Task: estimate the r2SCAN result for the SrRuPF (100) surface (space group P4/nmm, tetragonal) (8.0 Å thick film).
Answer: mean nearest-neighbour (NN) spacing 2.340 Å, z_max − z_min of the slab's atomic positions 6.165 Å and minimum nearest-neighbour distance 2.253 Å

Q: What does r2SCAN+D3(BJ) give for Cd₂SnSe₄ (space group I4̄2m, tetragonal)?
A: The calculated widest DOS gap near the Fermi level EF is 1.468 eV and the calculated electronic gap between occupied and empty levels is 1.468 eV.

Q: What does HSE06 give for a neutral Mn vacancy in BaCaMn2O5 (space group P4/mmm) (36-atom cell) (remark: not the ground state)?
A: The electronic DOS in a window of about ±0.4 eV centered on the Fermi energy is 0.056 states/eV per atom, the near-EF spin polarization is 100 %, the net spin magnetic moment per cell is 25 Bohr magnetons and the largest atomic spin magnetic moment is 3.582 Bohr magnetons.

Task: estimate the BLYP result for the point defect Ga_Al in HfRhPtAl (space group I4̄m2, tetragonal) (1-in-8 replacement).
Answer: electronic DOS in a window of about ±0.4 eV centered on the Fermi energy 0.397 states/eV per atom